When CH4N2O (Pnma) is calculated with rVV10, the electron band mass is 0.88 m0.